Simulation summary

1. monoclinic HfO2 [P21/c], C on O's site, on the O site with 3 Hf neighbours at a mean 2.08 Å, net spin 0 μB at charge +4 and 1 μB at charge +3, in a metastable form at charge +4: r²SCAN + one-dimensional multiphonon theory with HSE06 coupling (remark: it has rearranged away from the named sites; other routes probably dominate; such values missed their lab check badly, and real capture can be far faster) σn (direct multiphonon, 300 K, q = +4) 1.2e-19 cm²
2. diamond cubic Si [#227], Co interstitial (Co_{i}), total magnetization (μB): 2 for q = +1, 1 for q = 0: HISS + one-dimensional multiphonon theory with HSE06 coupling (remark: the spin is unsure; a lower electronic state was found; one charge would lose its carrier to a band; other routes probably dominate; such values missed their lab check badly, and real capture can be far faster) σn (direct multiphonon, 300 K, q = +1) 4.8e-17 cm²
3. hexagonal La2O3, vacant La site (VLa), net magnetization 0 μB (q = -1), 1 μB (q = -2), metastable geometry for q = -2: DD-r²SCAN + one-dimensional multiphonon theory with HSE06 coupling (remark: a lower electronic state was found; one charge is never the lowest (negative U); the carrier changes its orbital on the way; one vibration describes it poorly; the host also self-traps holes; other routes probably dominate; near or past the s-wave limit, so it only shows fast capture; such values missed their lab check badly, and real capture can be far faster) direct multiphonon-emission cross section for valence-band hole capture at room temperature, q = -2 1.9e-14 cm²
4. beta-Si3N4, vacancy–Ge defect pair (VN–GeSi), 3-fold Si-coordinated N site, mean distance 1.73 Å, total magnetic moment 1 μB for q = 0 and 0 μB for q = -1, metastable configuration for q = -1: HISS + one-dimensional multiphonon theory with HSE06 coupling (remark: other routes probably dominate; such values missed their lab check badly, and real capture can be far faster) direct multiphonon-emission cross section for valence-band hole capture at room temperature, q = -1 4.7e-23 cm²
5. α-quartz SiO2, Cu interstitial (Cu_{i}), total magnetization (μB): 0 for q = +1, 1 for q = 0: HISS + one-dimensional multiphonon theory with HSE06 coupling (remark: one charge is never the lowest (negative U); one vibration describes it poorly; from an extrapolated curve; near or past the s-wave limit, so it only shows fast capture; such values missed their lab check badly, and real capture can be far faster) σn (direct multiphonon, 300 K, q = +1) 2.4e-11 cm²
6. beta-Ga2O3 [C2/m], Pt on Ga's site, on the Ga site with 6 O neighbours at a mean 2.00 Å, net spin 0 μB at charge +1 and 1 μB at charge 0: HSE06 + one-dimensional multiphonon theory (remark: other routes probably dominate; such values missed their lab check badly, and real capture can be far faster) σn (direct multiphonon, 300 K, q = +1) 4.5e-18 cm², σn (direct multiphonon, 150 K, q = +1) 3e-18 cm², σn (direct multiphonon, 450 K, q = +1) 6.9e-18 cm², direct multiphonon rate coefficient for electron capture at room temperature into the defect with initial charge q = +1 1e-10 cm³/s, activation energy of the electron capture cross-section near 300 K, charge state +1 0.03 eV
7. ZnGaInO4 [#10], substitutional N on the O site (NO), ordered-cation cell, O site, neighbours 2 Ga + 2 Zn, d_avg = 1.99 Å, M = 2 μB (q = +1), M = 1 μB (q = 0), metastable at q = 0: DD-r²SCAN + one-dimensional multiphonon theory with HSE06 coupling (remark: one charge is never the lowest (negative U); other routes probably dominate; depends on where the coupling is taken; such values missed their lab check badly, and real capture can be far faster) σn (direct multiphonon, 300 K, q = +1) 3.7e-24 cm²
8. wurtzite GaN [P63mc], interstitial W, net spin 0 μB at charge +4 and 1 μB at charge +3, in a metastable form at charge +3: r²SCAN + one-dimensional multiphonon theory with HSE06 coupling (remark: the carrier changes its orbital on the way; from an extrapolated curve; other routes probably dominate; such values missed their lab check badly, and real capture can be far faster) σn (direct multiphonon, 300 K, q = +4) 8.7e-15 cm²
9. 4H-SiC, H–N defect pair (H_{i}–N_{C}), at the k site of C, total magnetic moment 1 μ_B for q = +1 and 0 μ_B for q = 0: r²SCAN + one-dimensional multiphonon theory with HSE06 coupling (remark: one charge is never the lowest (negative U); the carrier changes its orbital on the way; from an extrapolated curve; such values missed their lab check badly, and real capture can be far faster) direct multiphonon-emission cross section for valence-band hole capture at room temperature, q = 0 9.6e-17 cm²